Cs2Tl2I3Cl3 (space group R3m), +1% biaxial strain in the (0001) plane, other dimensions held | DFT-PBEsol (remark: doubtful) | m$_{e}$*: 0.26 m_0
HfO2 (space group Pca21), -1% biaxial strain in the (001) plane | DFT-PBE | m$_{e}$*: 2.06 m_0
CsCuTiN2 (space group P-4m2) | DFT-PBEsol | m$_{e}$*: 0.55 m_0
Al$_{2}$GaInN$_{4}$ (space group P3m1) | DFT-PBEsol | m$_{e}$*: 0.20 m_0
Zr$_{3}$HfO$_{8}$ (space group R$\bar{3}$m) | DFT-r2SCAN | m$_{e}$*: 0.93 m_0
CdSnSe$_{2}$, nanosheet, uniaxial strain of +3% parallel to the shortest primitive vector | DFT-PBE | m$_{e}$*: 0.35 m_0
4H-carborundum (space group P6$_{3}$mc), (10$\bar{1}$0) biaxial strain, ε = -0.5% | DFT-PBEsol (remark: doubtful) | m$_{e}$*: 0.35 m_0 [observed: unstrained SiC (4H, P63mc): electron mass 0.36 m_e (conductivity)]
titanium orthosilicate (space group P$\bar{6}$m2) | DFT (LDA) (remark: doubtful) | m$_{e}$*: 5.83 m_0